DFT results

compound, symmetry, system, functional, result, measured
chromium cobalt nickel hydride Cr3Co6NiH10, "C2/m, monoclinic", -, DFT-r2SCAN, formation energy 0.09 eV per atom, -
ruthenium antimonide RuSb, "Pnma, orthorhombic", -, DFT-r2SCAN, shear modulus 60 GPa; Young's modulus 159 GPa, -
GdNbSiN4, "Pnma, orthorhombic", -, DFT-r2SCAN, volume 13.5 Å³ per atom, -
TlCrTe2, Fd-3m, -, r2SCAN+rVV10, density 7.66 g/cm³; energy above competing phases 58 meV/atom; cohesive energy 3.15 eV/atom; states at Fermi level 0.45 per eV per atom, -
TiMnFeGa intermetallic, "F-43m, cubic", -, r2SCAN+rVV10, largest atomic moment 3.28 μB; magnetisation 0.91 T; size of the spin polarisation at Fermi level 2 %; lead of parallel spins over the best other order 127.7 meV per magnetic atom, -
thallium iron telluride TlFeTe2, "Fdd2, orthorhombic", -, DFT-HSE06, calculated band gap 1.28 eV, TlFeTe2 (phase not stated): band gap 0.42 eV (electrical conductivity vs temperature)
Cd2SnGeP4, "I-4, tetragonal", -, "HSE06, with r2SCAN's spin-orbit correction", calculated band gap in the cell 1.40 eV, -
AlB3C3, "R-3c, rhombohedral", -, the RPA on formation and cohesion (on r2SCAN's orbitals), cohesive energy by the RPA 5.96 eV per atom; formation energy by the RPA -0.06 eV per atom, -
YAg3PdO4, P1, -, DFT-r2SCAN, calculated least direct gap 0.42 eV, -
barium gold indium oxide BaAuInO4, "P21/m, monoclinic", -, DFT-r2SCAN, volume 16.4 Å³ per atom, -
Co2Zn3 intermetallic, "I4/mmm, tetragonal", -, optB86b-vdW, density 8.65 g/cm³; energy above competing phases 89 meV/atom; states at Fermi level 0.92 per eV per atom, -
CaFeVO4, P21/c, -, r2SCAN+U, calculated band gap 1.33 eV, -
scandium bismuth telluride Sc2BiTe, "P63/mmc, hexagonal", (10-11) slab, DFT-r2SCAN, surface energy 0.75 J/m², -
BeO (beryllium oxide), "Pa-3, cubic", (110) slab, DFT-r2SCAN, surface energy 0.17 J/m², -
SrFe4Si2P2, P4/nmm, -, DFT-r2SCAN, volume 14.8 Å³ per atom, -
perovskite ScVO3, -, -, DFT-r2SCAN, bulk modulus 202 GPa, -